First-principles data

Compound & System & Method & Remark & Lattice strain along c if the cell were freed [%] & Lattice strain perpendicular to c if the cell were freed [%] & Linear lattice strain per dopant density [Å³] & Theoretical change in the band gap from the dopants' lattice strain alone [eV] \\
\hline
AlN (P63mc) with Si on 6.25% of the Al sites (3.0×10²¹ cm⁻³) & periodic array of neutral dopants, at the undoped r2SCAN lattice, site symmetry 3m & r²SCAN & not checked against measurements; another form is close in energy, and other methods may prefer it & -0.084 & 0.021 & -0.05 & -0.002 \\